crystal; symmetry; functional; remark; ΔE relative to the rutile structure [meV/atom]
fluorite-type silica; -; AM05; -; 1067
fluorite-type SnO2; Fm-3m; LDA; doubtful: it includes the strain energy of another functional's geometry; 216.1